First-principles data

When NaInBr4 (P3m1) (-1.5% uniaxial strain along [11-20], other dimensions held) is calculated with PBE+D3(BJ), the lowest optical phonon at the zone centre (negative if imaginary) is 33.27 cm⁻¹.

We ran SevenNet-0 (machine-learned potential) on Al3GaIn2N6 (Cm) and found that its lowest optical phonon at the zone centre (negative if imaginary) is 92.86 cm⁻¹.

When sodium hydroxide (P21/m) is calculated with PBE+D3(BJ), the lowest optical phonon at the zone centre (negative if imaginary) is -261.0 cm⁻¹, the mean electronic relative permittivity is 2.421 and the long-wavelength refractive index (mean over directions) is 1.556. As measured, NaOH (orthorhombic, Cmcm) has a refractive index of 1.47 (at 589 nm, middle principal value).

We ran PET-OMAD-S (machine-learned potential) on B2 MgAg (Pm-3m) (+3% biaxial strain in the (001) plane, other dimensions held) and found that its lowest optical phonon at the zone centre (negative if imaginary) is 184.7 cm⁻¹.

We ran WC on ordered KCd0.5Zn0.5Bi (P-6m2) and found that its lowest optical phonon at the zone centre (negative if imaginary) is -41.46 cm⁻¹.

When AlGaNSb (P3m1) is calculated with PET-OMAD-S (machine-learned potential), the lowest optical phonon at the zone centre (negative if imaginary) is 38.75 cm⁻¹.

When pyrite-type ruthenium disulphide (at 6 GPa) is calculated with DFT (r2SCAN), the lowest optical phonon at the zone centre (negative if imaginary) is 183.5 cm⁻¹.

We ran DFT (PBE) on Cs4HfGeCl12 (R-3m) and found that its lowest optical phonon at the zone centre (negative if imaginary) is 22.47 cm⁻¹.